First-principles data

With r2SCAN + SOC, we obtain for Ta₂Fe (P3̄m1, No. 164) a magnetic anisotropy constant of 0.51 MJ/m³ and a magnetic anisotropy energy of 0.15 meV per magnetic atom.

With r2SCAN + SOC, we obtain for SrFeGe (P4/nmm, No. 129) a magnetic anisotropy constant of 0.15 MJ/m³ and a magnetic anisotropy energy of 0.066 meV per magnetic atom.

Calculations on Cr₂RhIr (Cmmm, No. 65) with r2SCAN meta-GGA yield a Neel temperature of 889 K and a mean field temperature of 1320 K.

Calculations on half-Heusler HfIrBi with r2SCAN meta-GGA yield a states at Fermi level with spin-orbit coupling of 0.006 per eV per atom.

Calculations on Pt₂ZnIn₂ (Immm, No. 71) with r2SCAN meta-GGA yield a daylight through a 10 nm film of 38 %.

With r2SCAN meta-GGA, we obtain for Ta₆CoRh₅ (Immm, No. 71) a mean spins by Hirshfeld partitioning (Co) of 1.18 μB.

With r2SCAN + SOC, we obtain for holes in SrCuSbTe₃ (P2₁/m, No. 11) (remark: The undoped crystal's own electrons and holes change the coefficient by 10 μV/K or more up to 10¹⁹ per cm³ at 600 K and up to 10²⁰ at 900 K, and the second set's often at heavier doping and lower temperature too. Those values, of which some even have their sign reversed, hang on the gap, and on giving electrons and holes the same relaxation time. r2SCAN usually makes a gap too narrow. HSE06 gives these bands a gap of 0.89 eV) a Seebeck coefficient at 300 K (doping 1e+21 per cm³) of 5 μV/K.

Calculations on Na₃LaNp₂Te₆ (C2/m, No. 12) with r2SCAN+rVV10 yield a mean Bader basin volume (Na) of 10.2 Å³, a mean Bader basin volume (La) of 23.4 Å³, a mean Bader basin volume (Np) of 23.9 Å³ and a mean Bader basin volume (Te) of 49.4 Å³.